Calculated properties

PBEsol at r2SCAN's lattice gives interstitial C in diamond cubic Si in Fd-3m (charge +1, C2v symmetry, local vibrational mode: the highest of 2, mainly a stretch of Si-C) a harmonic mode frequency ω at a supercell size of 64 sites of 842 cm-1.